Crystal  Space group  Theory  K_0 [GPa]
tetragonal Zn2RuTi3  P4/mmm, No. 123  PBEsol  154